We ran r²SCAN+rVV10 on a sheet of TiCo2Se3 in P21/m (2 layers) and found that its magnetic moment per atom is 0.64 μ_B/atom.
When TmFe2Si2 in I4/mmm is calculated with LDA+U, the magnetic moment per atom is 0.41 μ_B/atom.
When Fe2Co in P-3m1 is calculated with r2SCAN, the magnetic moment per atom is 2.44 μ_B/atom.
When Mn5Fe2Ni3 in Cmmm is calculated with r2SCAN (remark: doubtful: this method may have relaxed the cell to another structure than the given one), the magnetic moment per atom is 2.67 μ_B/atom.
We ran PBEsol on Y2Co2Sn in P2/m and found that its magnetic moment per atom is 0.25 μ_B/atom.
We ran r²SCAN+rVV10 on Hf2Mn3Fe(10-10) surface in P63/mmc (12.5 Å film) and found that its magnetic moment per atom is 1.68 μ_B/atom.
We ran vdW-DF2 on the (010) surface of In2MnNiO6 in P21/c (8.0 Å film) and found that its magnetic moment per atom is 0.50 μ_B/atom.
When a film with its surfaces parallel to the (110) planes of Rb2MnCu2Te4 (about 8 Å thick (on the ordered crystal's own axes)) is calculated with LDA, the magnetic moment per atom is 0.34 μ_B/atom.